Calculated properties

formula, symmetry, system, method, substitution energy E_sub [eV]
MoAl2, Cmmm, "Ga substituting for Al (site 2 of 3), 1 in 36", PET-OMat-S (machine-learned potential), 0.18
PdAu, #166, "Ga_Au center, 1 in 16", PET-OMat-S (machine-learned potential), -1.16